Computed values

DFT (r2SCAN) predicts that LaThN2 in R-3m has a r2SCAN plasma frequency of 4.81 eV, a ρ(300 K) for 8 nm × 8 nm wire from r2SCAN of 41.9 micro-ohm cm, a phonon-limited resistivity at 77 K from the Ziman formula (r2SCAN) of 2.35 micro-ohm cm, a τ_Drude (300 K, r2SCAN) of 8.9 fs, a phonon-limited temperature coefficient of resistivity α (r2SCAN, 300 K) of 0.408 % per K and a resistivity anisotropy ρ_max/ρ_min (r2SCAN) of 1.06.
DFT (r2SCAN) predicts that Mg14GaBi in P-6m2 has a cell volume per atom of 22.4 Å^3/atom.
evGW0 from r2SCAN gives Mg3TeO6 in R-3 a minimum direct band gap (evGW0) of 6.94 eV.
hybrid DFT (HSE06) gives Cu3(PO4)2 in P-1 (remark: without scattering by spins) a κ_lat (a axis, 300 K, HSE06 BTE) of 7.57 W/mK, a lattice contribution to the thermal conductivity along b at 300 K (Boltzmann transport, HSE06 hybrid functional) of 4.12 W/mK, a HSE06 lattice thermal conductivity κ_lat in the c direction at 300 K from the phonon Boltzmann equation of 7.68 W/mK, a Tr(κL)/3 of the isotope-pure crystal at 300 K from the phonon Boltzmann equation with HSE06 of 6.82 W/mK and a κL along the highest-κL direction (BTE, HSE06, 300 K) of 10.05 W/mK.